compound, symmetry, system, theory, site-averaged size of the atomic-sphere spin moment on yttrium [μ_B], site-averaged size of the atomic-sphere spin moment on cobalt [μ_B]
YGe₀.₅Co₀.₅, "Cmcm, No. 63", substitutionally disordered alloy, DFT (r2SCAN), 0.06, 1.51